First-principles data

Ru2VGa (Fm-3m) / DFT (r2SCAN) / plasma frequency: 2.13 eV / rms Fermi velocity ⟨v_F²⟩^(1/2): 4.16 ×10⁵ m/s / λ × ρ0: 46.0 ×10⁻¹⁶ Ω m²
monoclinic C5H5N6NaO (P21/c) / r2SCAN+rVV10 / average net Bader charge per Na atom: 0.88 e / average net Bader charge per C atom: 0.66 e / average net Bader charge per O atom: -1.26 e / average net Bader charge per N atom: -0.75 e / average net Bader charge per H atom: 0.31 e
orthorhombic KAgPuS3 (Cmcm) / r2SCAN+rVV10 shifted to the HSE06 gap / refractive index along the a axis at 589 nm: 3.66 / real part of the refractive index for E ∥ b at 589 nm: 2.46 / index of refraction for c-polarized light (589 nm): 4.22
tetragonal CoCuZnGa (P4mm) / DFT (r2SCAN) / zz component of the Co electric-field-gradient tensor in its principal axis system: -1.85 ×10²¹ V/m² / Co quadrupolar asymmetry parameter ηQ: 0.01 / absolute value of eQV_zz/h at the cobalt nucleus: 18.8 MHz / highest-frequency Co NQR line: 4.03 MHz / zz component of the Cu electric-field-gradient tensor in its principal axis system: -2.44 ×10²¹ V/m² / Cu quadrupolar asymmetry parameter ηQ: 0.38
orthorhombic Ba4HgI5 (Immm) / r2SCAN+rVV10 / energy separation to the next valence band of the same spin: 0.43 eV
monoclinic Tl2Ag2NpSe4 (C2/m), Mössbauer signal from 237Np nuclei / r2SCAN+rVV10 / chemical isomer shift of neptunium with respect to NpAl2: 3 mm/s
CrIr3 (Pmmn) / DFT (r2SCAN) / maximum ρλ over the transport axes: 11.1 ×10⁻¹⁶ Ω m²
cubic LaRhP (P213) / DFT (r2SCAN) / formation energy from the elements: -1.39 eV atom⁻¹
triclinic C8H10Br2N6O2Zn (P-1) / r2SCAN+rVV10 shifted to the HSE06 gap / static refractive index n(0): 1.79 / high-frequency dielectric constant: 3.21 / refractive index at a wavelength of 589 nm: 1.84 / long-wavelength Δn: 0.236 / optical birefringence at 589 nm: 0.262 / νd: 24
rhombohedral CaCN2 (R-3m) / DFT (r2SCAN) / Pugh ratio (K/G): 3.95 / longitudinal sound velocity vL: 6.63 km s⁻¹ / shear sound velocity: 2.88 km s⁻¹ / vm: 3.26 km s⁻¹ / characteristic Debye temperature Θ: 398 K / minimum lattice thermal conductivity κ_min: 1.2 W m-1 K-1
Fe2SnI8 (C2/m) / r2SCAN+U+rVV10 / Bader volume averaged over Fe sites: 14.2 Å^3 / Bader volume averaged over Sn sites: 24.6 Å^3 / Bader volume averaged over I sites: 49.3 Å^3
orthorhombic Rb2CuCrS4 (Fddd) / r2SCAN+rVV10 / Fermi-level DOS projected onto Cu 3d orbitals (per eV per Cu atom): 0.21 / Fermi-level DOS projected onto Cr 3d orbitals (per eV per Cr atom): 1.73 / Fermi-level DOS projected onto S 3p orbitals (per eV per S atom): 0.44
Cs2AgBiBr6 double perovskite / r2SCAN+rVV10 / bulk modulus B: 28 GPa [measured: bulk modulus = 27.3 GPa]
tetragonal Hf2Pd2Sn (P4/mbm), Mössbauer signal from 119Sn nuclei / DFT (r2SCAN) / tin isomer shift referenced to SnO2 or CaSnO3: 1.57 mm/s / Sn quadrupole splitting: -0.62 mm/s / zz component of the Sn electric-field-gradient tensor in its principal axis system: 7.42 ×10²¹ V/m² / Sn quadrupolar asymmetry parameter ηQ: 0.00
monoclinic BaTcBr6 (C2/m) / hybrid DFT (HSE06) / theoretical VBM–CBM gap: 2.22 eV
rhombohedral FrRb3Au4 (R-3m) / DFT (r2SCAN) / Bader volume averaged over Fr sites: 38.3 Å^3 / Bader volume averaged over Rb sites: 27.5 Å^3 / Bader volume averaged over Au sites: 42.0 Å^3